First-principles data

[r2SCAN+U] hexagonal Cu5FeSc6O13 (copper iron scandium oxide) [P-6m2]: mass density = 4.52 g/cc, formation energy ΔEcp relative to the most competing phases = 13 meV/atom
[r2SCAN meta-GGA] orthorhombic MnCo2As (manganese cobalt arsenide) [Cmcm]: maximum local magnetic moment = 3.81 μ_B, volume magnetization μ0M = 0.00 T, Fermi-level spin polarization magnitude = 0.00 %, energy change from FM to the most stable non-FM ordering = -23 meV per magnetic atom
[DFT (PBEsol)] orthorhombic intermetallic MgCoAl [Imma]: cell volume per atom = 14.4 A^3/atom
[r2SCAN meta-GGA] TiSi2N4 [R-3m]: cell volume per atom = 10.5 A^3/atom
[r2SCAN meta-GGA] rutile-type FeO2(1 0 0) slab: specific surface energy = 0.56 J/m²
[r2SCAN meta-GGA] Rh2Si3Bi [Pm]: cell volume per atom = 18.1 A^3/atom
[r2SCAN+rVV10] monoclinic BiIn3Te6 (bismuth indium telluride) [P21/m]: mass density = 5.99 g/cc, formation energy ΔEcp relative to the most competing phases = 22 meV/atom
[r2SCAN+U+rVV10] rhombohedral CoSbO3 [R-3]: maximum local magnetic moment = 2.59 μ_B, volume magnetization μ0M = 0.00 T, energy change from FM to the most stable non-FM ordering = -13 meV per magnetic atom